formula & symmetry & system & theory & remark & result \\
\hline
SrAl₂S₄ & Cccm, No. 66 & neutral Sr on the Al site, 28 atoms per supercell & r2SCAN+rVV10 & doubtful & cell spin magnetic moment 0.500 μB; highest spin moment of any atom 0.170 μB \\
Ti2MoSb & P4/mmm & (110) surface, 4.8 Å film & PBEsol & - & surface energy 1.35 J/m² \\
RbYTl2Cl6 & R3 & neutral Cu interstitial, 30-atom cell, from the pure elements & HSE06 & doubtful: it includes the strain energy of another functional's geometry & formation energy 2.55 eV \\
BaZnTiSe4 & P4/nbm & (100) surface, 8.1 Å film & HISS & - & ionization potential 6.74 eV \\
La₂Cu₈AlIn & Immm, No. 71 & - & WC & - & mean density of states in a window of roughly ±0.4 eV centred on EF 0.532 states/eV per atom \\
Ba₂Ag₃Al₄Sn & P4̄m2, No. 115 & neutral Ag on the Al site (site 2 of 3), 30 atoms per supercell & r2SCAN & - & mean density of states in a window of roughly ±0.4 eV centred on EF 0.502 states/eV per atom \\
C40 CrSi₂ & - & S substituting for Cr, 1 of 9 replaced & SevenNet-0 (machine-learned potential) & - & substitutional energy 2.90 eV \\
FeRh5Ga4 & P4/mmm & (110) surface, 4.2 Å film & r2SCAN & - & net magnetic moment μ 0.48 μB per atom \\